compound  space group  system  functional  remark  result
rock-salt TaC  -  +1.6% axial strain in the [110] direction  r2SCAN+rVV10  -  D(E) averaged from about 0.2 eV below to about 0.2 eV above E_F 0.298 states/eV per atom; mean Fermi velocity ⟨v_F⟩ 10.03 10⁵ m/s; strain energy E_s 4.655 meV atom⁻¹; axial stress under uniaxial loading (tensile positive) 8.472 GPa
ordered In₀.₈₇₅Al₀.₁₂₅P  Amm2  -  r²SCAN  -  direction-averaged hole mass m_h (harmonic mean) 0.205 m0
PdNb₂Te₆  C2/m  -4.5% axial strain along [010] at fixed cross-section  r2SCAN+rVV10  -  D(E) averaged from about 0.2 eV below to about 0.2 eV above E_F 0.214 states/eV per atom; strain energy E_s 17.04 meV atom⁻¹; axial stress under uniaxial loading (tensile positive) -4.852 GPa
V₂MoCrN₄  P-6m2  -  HSE06  -  E_form -0.6 eV/atom
MoAu₂  Immm  -  RPA@r2SCAN  -  E_form 0.3 eV/atom
LiAgPb₂S₃  Cm  -  r²SCAN  -  total (electronic + ionic) dielectric constant 68
MnPd₂  Cmcm  -  r²SCAN  not the ground state  mean atomic volume 15 A^3/atom
C₄₈H₂₆N₂₀  P-1  -  HISS  doubtful: the gap is so narrow that the bands may be crossed or inverted  calculated band gap 0.1 eV
TiFeRhGe  F-43m  -  r²SCAN  -  E_form -0.5 eV/atom
Hg₃TeSe₂  Cmc2₁  -2% axial strain in the [001] direction  PET-OMat-S (machine-learned potential)  -  mean atomic volume 32 A^3/atom
Rh₄AuMg₃  I4/mmm  -  PBEsol  -  D(E) averaged from about 0.4 eV below to about 0.4 eV above E_F 0.753 states/eV per atom; E − E(P4/mmm ordering) -26.08 meV atom⁻¹
Mo₂WN  P6₃/mmc  -  WC  -  D(E) averaged from about 0.2 eV below to about 0.2 eV above E_F 0.687 states/eV per atom
ordered Al₀.₈Ga₀.₂As  I-4  -  r²SCAN  -  mean atomic volume 23 A^3/atom
In₄Al₃NAs₆  R3m  -  PET-OMat-S (machine-learned potential)  -  C44 27.41 GPa; Poisson's ratio (Hill) 0.282; Vickers hardness predicted by an empirical model 4.614 GPa; longitudinal sound speed in the polycrystalline material 4.587 km/s; S-wave velocity of the polycrystalline material 2.528 km/s; θ_D from the mean sound velocity 287.2 K
beta-WO₃  Pbcn  -3% biaxial strain parallel to (001), zero out-of-plane strain  r²SCAN  doubtful  direction-averaged hole mass m_h (harmonic mean) 1.779 m0
Ta₂Nb₂SiC₂  R3m  ordered, space group R3m, 14% unlike pairs  PET-MAD-S 1.6 (machine-learned potential)  -  mean atomic volume 14 A^3/atom
MnFeIr2Co2In2  P-4m2  -  PBEsol+DMFT  -  calculated band gap 0.0 eV
CrPd12  Im-3  -  r²SCAN  not the ground state  mean atomic volume 15 A^3/atom
Fe₂Ni₉Si  P4/mmm  -  PBEsol  -  D(E) averaged from about 0.4 eV below to about 0.4 eV above E_F 0.857 states/eV per atom; near-E_F spin polarization -40.57 %; maximum local spin moment 2.834 μB; magneto-crystalline anisotropy energy per atom (positive values indicate an easy axis) 0.015 meV atom⁻¹; MAE density (easy axis if positive) 0.228 MJ/m³; orbital magnetic moment of the most magnetic element 0.053 μB
Y₄Hf₃Zr₃O₁₈  Cm  -  BEEF-vdW  -  calculated minimum direct band gap 3.032 eV
Hg3ZnSTe3  R3m  -  MACE-MPA-0 (machine-learned potential)  -  mean atomic volume 33 A^3/atom
W3TiC2Ge2  P3m1  -  HSE06  -  lowest Γ-point phonon frequency excluding acoustic modes (imaginary reported as negative) 76.07 cm⁻¹
Cu₂Ag₇  P-31m  at a pressure of 3 GPa  HSE06  -  calculated band gap 0.0 eV
C₂H₁₄F₄O₅SeZr  P-1  -  r2SCAN+D3(BJ)  -  calculated band gap 5.1 eV